Computed values

- Ir(111) (clean surface), surface Ir atom (bonded to H and 9 Ir, and to Si of the adsorbate; 0.1 Å above the adsorbate-free surface's top heavy atom; one of 2 alike) beside reacted SiH2Cl2 (split into Cl2Si (on Ir) and 2 × H (on Ir)), coverage 0.98 per nm²: PBEsol ΔSCF on r²SCAN+rVV10 geometries (remark: its lab check passed, but had no case like this; other products may be lower) binding energy Eb of the iridium 4f7/2 level with respect to the Fermi energy after calibration to one experimental line 60.59 eV, Ir 4f7/2 binding energy shift relative to the substrate peak -0.22 eV